Calculations on Sr3Pt2Ga4 (C2/m) with r2SCAN meta-GGA yield a PDOS(EF) of strontium 4d orbitals per eV per atom of Sr of 0.45, a PDOS(EF) of platinum 5d orbitals per eV per atom of Pt of 0.24, a PDOS(EF) of gallium 4s orbitals per eV per atom of Ga of 0.044 and a PDOS(EF) of gallium 4p orbitals per eV per atom of Ga of 0.60. With r2SCAN meta-GGA, we obtain for V3Pd intermetallic (Cmmm) a PDOS(EF) of vanadium 3d orbitals per eV per atom of V of 0.89 and a PDOS(EF) of palladium 4d orbitals per eV per atom of Pd of 0.29. With r2SCAN meta-GGA, we obtain for Y3Ga3Si (yttrium gallium silicide) (Imm2) a PDOS(EF) of yttrium 4d orbitals per eV per atom of Y of 0.73, a PDOS(EF) of gallium 4s orbitals per eV per atom of Ga of 0.013, a PDOS(EF) of gallium 4p orbitals per eV per atom of Ga of 0.18 and a PDOS(EF) of silicon 3p orbitals per eV per atom of Si of 0.14. With r2SCAN meta-GGA, we obtain for YPd7Sn2 intermetallic (I4/mmm) a PDOS(EF) of yttrium 4d orbitals per eV per atom of Y of 0.34, a PDOS(EF) of palladium 4d orbitals per eV per atom of Pd of 0.16, a PDOS(EF) of tin 5s orbitals per eV per atom of Sn of 0.094 and a PDOS(EF) of tin 5p orbitals per eV per atom of Sn of 0.47. With r2SCAN meta-GGA, we obtain for ScHf6Zr intermetallic (Amm2) a PDOS(EF) of scandium 3d orbitals per eV per atom of Sc of 0.39, a PDOS(EF) of hafnium 5d orbitals per eV per atom of Hf of 0.54 and a PDOS(EF) of zirconium 4d orbitals per eV per atom of Zr of 0.61. Calculations on PdAu8In2 intermetallic (C2/m) with r2SCAN meta-GGA yield a PDOS(EF) of palladium 4d orbitals per eV per atom of Pd of 0.36, a PDOS(EF) of gold 5d orbitals per eV per atom of Au of 0.092, a PDOS(EF) of indium 5s orbitals per eV per atom of In of 0.15 and a PDOS(EF) of indium 5p orbitals per eV per atom of In of 0.37. Calculations on PtCu6Au3 intermetallic (P2_1/m) with r2SCAN meta-GGA yield a PDOS(EF) of platinum 5d orbitals per eV per atom of Pt of 0.38, a PDOS(EF) of copper 3d orbitals per eV per atom of Cu of 0.11 and a PDOS(EF) of gold 5d orbitals per eV per atom of Au of 0.065. Calculations on V2Se3 (vanadium selenide) (P2_1/m) with r2SCAN meta-GGA yield a PDOS(EF) of vanadium 3d orbitals per eV per atom of V of 0.066 and a PDOS(EF) of selenium 4p orbitals per eV per atom of Se of 0.015. With r2SCAN+rVV10, we obtain for Bi3 La6 Sb2 Se1 (C2/m) a PDOS(EF) of selenium 4p orbitals per eV per atom of Se of 0.030. With r2SCAN meta-GGA, we obtain for Ca2ScPt7Si3 (I-4m2) a PDOS(EF) of calcium 3d orbitals per eV per atom of Ca of 0.17, a PDOS(EF) of scandium 3d orbitals per eV per atom of Sc of 0.15, a PDOS(EF) of platinum 5d orbitals per eV per atom of Pt of 0.13 and a PDOS(EF) of silicon 3p orbitals per eV per atom of Si of 0.38. With r2SCAN+U, we obtain for RbCr3F9 (rubidium chromium fluoride) (P6/mmm) a PDOS(EF) of chromium 3d orbitals per eV per atom of Cr of 0.35 and a PDOS(EF) of fluorine 2p orbitals per eV per atom of F of 0.016. With r2SCAN meta-GGA, we obtain for CaNi2H6 (calcium nickel hydride) (P6/mmm) a PDOS(EF) of calcium 3d orbitals per eV per atom of Ca of 0.20, a PDOS(EF) of nickel 3d orbitals per eV per atom of Ni of 0.56 and a PDOS(EF) of hydrogen 1s orbitals per eV per atom of H of 0.063. Calculations on Ca2Ag2Si (calcium silver silicide) (Immm) with r2SCAN meta-GGA yield a PDOS(EF) of calcium 3d orbitals per eV per atom of Ca of 0.28, a PDOS(EF) of silver 4d orbitals per eV per atom of Ag of 0.021 and a PDOS(EF) of silicon 3p orbitals per eV per atom of Si of 0.19. With r2SCAN meta-GGA, we obtain for LaMg11Ni intermetallic (C2/m) a PDOS(EF) of lanthanum 5d orbitals per eV per atom of La of 1.59, a PDOS(EF) of lanthanum 4f orbitals per eV per atom of La of 0.094 and a PDOS(EF) of nickel 3d orbitals per eV per atom of Ni of 0.71. Calculations on ScAg2Au (I-4m2) with r2SCAN meta-GGA yield a PDOS(EF) of scandium 3d orbitals per eV per atom of Sc of 0.91, a PDOS(EF) of silver 4d orbitals per eV per atom of Ag of 0.046 and a PDOS(EF) of gold 5d orbitals per eV per atom of Au of 0.062. Calculations on Y2CoGa4Ge2 (I4/mmm) with r2SCAN meta-GGA yield a PDOS(EF) of yttrium 4d orbitals per eV per atom of Y of 0.35, a PDOS(EF) of cobalt 3d orbitals per eV per atom of Co of 0.34, a PDOS(EF) of gallium 4s orbitals per eV per atom of Ga of 0.032, a PDOS(EF) of gallium 4p orbitals per eV per atom of Ga of 0.089, a PDOS(EF) of germanium 4s orbitals per eV per atom of Ge of 0.007 and a PDOS(EF) of germanium 4p orbitals per eV per atom of Ge of 0.19. With r2SCAN+rVV10, we obtain for Ba2AgHfSe5 (barium silver hafnium selenide) (Cmc2_1) a PDOS(EF) of silver 4d orbitals per eV per atom of Ag of 0.42, a PDOS(EF) of barium 5d orbitals per eV per atom of Ba of 0.055, a PDOS(EF) of hafnium 5d orbitals per eV per atom of Hf of 0.085 and a PDOS(EF) of selenium 4p orbitals per eV per atom of Se of 0.51. With r2SCAN meta-GGA, we obtain for Sc4HfIr5 intermetallic (P4/mmm) a PDOS(EF) of scandium 3d orbitals per eV per atom of Sc of 0.14, a PDOS(EF) of hafnium 5d orbitals per eV per atom of Hf of 0.32 and a PDOS(EF) of iridium 5d orbitals per eV per atom of Ir of 0.24. Calculations on YNb2Ga4 intermetallic (I4/mmm) with r2SCAN meta-GGA yield a PDOS(EF) of yttrium 4d orbitals per eV per atom of Y of 0.41, a PDOS(EF) of niobium 4d orbitals per eV per atom of Nb of 0.79, a PDOS(EF) of gallium 4s orbitals per eV per atom of Ga of 0.012 and a PDOS(EF) of gallium 4p orbitals per eV per atom of Ga of 0.12. With r2SCAN meta-GGA, we obtain for Ni3PdPt intermetallic (C2/m) a PDOS(EF) of nickel 3d orbitals per eV per atom of Ni of 1.01, a PDOS(EF) of palladium 4d orbitals per eV per atom of Pd of 0.55 and a PDOS(EF) of platinum 5d orbitals per eV per atom of Pt of 0.53. Calculations on Sr8P5Se (I-4) with r2SCAN+rVV10 yield a PDOS(EF) of strontium 4d orbitals per eV per atom of Sr of 0.20, a PDOS(EF) of phosphorus 3p orbitals per eV per atom of P of 1.26 and a PDOS(EF) of selenium 4p orbitals per eV per atom of Se of 0.10. Calculations on Er3Ni13B2 (P6/mmm) with r2SCAN meta-GGA yield a PDOS(EF) of erbium 5d orbitals per eV per atom of Er of 0.25, a PDOS(EF) of nickel 3d orbitals per eV per atom of Ni of 0.51 and a PDOS(EF) of boron 2p orbitals per eV per atom of B of 0.17. With r2SCAN meta-GGA, we obtain for ScZr3C4 (P2/c) a PDOS(EF) of scandium 3d orbitals per eV per atom of Sc of 0.21, a PDOS(EF) of zirconium 4d orbitals per eV per atom of Zr of 0.16 and a PDOS(EF) of carbon 2p orbitals per eV per atom of C of 0.39. With r2SCAN meta-GGA, we obtain for Zr12TiZn3 (P4/mmm) a PDOS(EF) of zirconium 4d orbitals per eV per atom of Zr of 0.95, a PDOS(EF) of titanium 3d orbitals per eV per atom of Ti of 1.00 and a PDOS(EF) of zinc 3d orbitals per eV per atom of Zn of 0.013.